{"compound": "regular C-C bond with added F near the interface of SiO2 on the polar faces of 4H-SiC (model 4)", "system": "d = 1.1 Å into 4H-SiC, interface 1: SiO₂/Si-face 4H-SiC(0001)", "method": "HSE", "remark": "one site in one model; a metastable level; the passivant doesn't stay bonded at the defect; the defect moves or rebonds away from this site; this method missed its lab check", "thermodynamic transition level ε(+1/0) relative to the 4H-SiC valence band maximum [eV]": 1.48, "thermodynamic transition level ε(0/-1) relative to the 4H-SiC valence band maximum [eV]": 0.88}
{"compound": "an O vacancy near the interface of Al2O3 on 4H-SiC(0001)", "system": "1.8 Å into the amorphous Al2O3 from interface 2, the C face, (000-1), of 4H-SiC against Al2O3, at a site bonded to 3 Al", "method": "HISS", "remark": "one site in one model; the glass itself may hold the carrier; the same calculation in HSE06 missed its lab check", "thermodynamic transition level ε(0/-1) relative to the 4H-SiC valence band maximum [eV]": 2.74}